Computed values

H3Br4O2Cl in P1 | r2SCAN | density of states effective mass of holes m_dh: 4.50 m_e | energy separation between the highest and second-highest valence bands at the VBM k-point: 0.26 eV | smallest separation ΔE_min to the next band for near-edge hole states: 0.15 eV